DFT results

* cubic Si in Fd-3m, no. 227, (111) cleavage with Al replacing Si atoms at the fracture plane, Γ_Al = 1.95 nm⁻² (1 per 4 primitive 2D cells), cell charge q = 0, cleaved between atomic planes spaced by 2.36 Å: PBEsol on rescaled r2SCAN geometries (remark: not checked against measurements; may be of another magnetic state) change in work of separation per Al solute atom vs. the undoped crystal, without surface relaxation -0.55 eV, maximum traction under rigid separation (estimated at the r2SCAN peak-traction opening) 20.2 GPa, peak traction change Δσ_max/σ_max,0 relative to the pure crystal (estimated at the r²SCAN peak opening) -5.5 %